Simulation summary

gaseous GaCl2(Me-amd)⁻, doublet, rearranged, anion of: dichloro(N,N'-dimethylacetamidinato)gallium; ωB97X-D3(BJ); smallest Ga–Cl separation 2.264 angstrom; smallest Ga–N separation 1.950 angstrom